## PtAg6 (space group R-3m)
r2SCAN results
E_form: 0.02 eV per atom

## CsHf4S8 (space group R-3m)
r2SCAN+rVV10 results
E_form: -1.84 eV per atom

## intermetallic GdGa6 (space group P4/nbm)
r2SCAN results
E_form: -0.34 eV per atom

## Hf5N4 (space group I4/m)
r2SCAN results
E_form: -1.70 eV per atom

## K2CuTaS4 (space group Fddd)
r2SCAN results
E_form: -1.26 eV per atom

## BrCe2N (space group P63/mmc)
r2SCAN results
E_form: -1.65 eV per atom

## intermetallic MgTiRh (space group P4/nmm)
r2SCAN results
E_form: -0.60 eV per atom

## CdZnTe2 (space group I-42d)
r2SCAN results
E_form: -0.56 eV per atom

## monoclinic Li2O3Sn
r2SCAN results
E_form: -2.06 eV per atom

## CsCl-type AuTm (space group Pm-3m)
r2SCAN results
E_form: -0.98 eV per atom

## CuAuSn (space group P63/mmc)
r2SCAN results
E_form: 0.17 eV per atom

## Mo2O3 (space group R-3c)
r2SCAN results
E_form: -1.87 eV per atom

## Ca3Ni2Ga9 (space group Immm)
r2SCAN results
E_form: -0.48 eV per atom

## intermetallic Sr3Cu8Sn4 (space group P63mc)
r2SCAN results
E_form: -0.28 eV per atom

## chromium boride (Cr2B) (space group Fddd)
r2SCAN results
E_form: -0.22 eV per atom

## lanthanum beryllium indium sulfide (La3BeInS7) (space group P63)
r2SCAN results
E_form: -1.87 eV per atom

## zirconium nitride (Zr36N) (space group P-3m1), spin-restricted
r2SCAN results
E_form: -0.10 eV per atom

## GeNa3O12Si3Ta (space group Ia-3)
HSE06 results
E_form: -2.53 eV per atom

## Ba16ZnSc7Mo8O48 (space group Fmmm)
r2SCAN+U results
E_form: -3.05 eV per atom

## A15 PdV3 (space group Pm-3n)
r2SCAN results
E_form: -0.16 eV per atom

## Ta5Ga2Sn (space group Fmmm)
r2SCAN results
E_form: -0.24 eV per atom

## Sr3Ge2O7 (space group P21/c)
r2SCAN+rVV10 results
E_form: -2.69 eV per atom

## rhodium indium tin boride (Rh6In3Sn2B2) (space group P-62m)
r2SCAN results
E_form: -0.48 eV per atom

## Na4MnO4 (space group P-1)
r2SCAN+U results
E_form: -1.73 eV per atom